Calculated properties

Within SevenNet-l3i5 (machine-learned potential), SrCaNbTiO6 (Pmmm, orthorhombic) (remark: doubtful: the cell and its end members may not have kept one structure) is found to have a ΔH_mix relative to Sr2NbTiO6 (P4/mmm) and Ca2NbTiO6 (P4/mmm) of -0.190 meV per atom.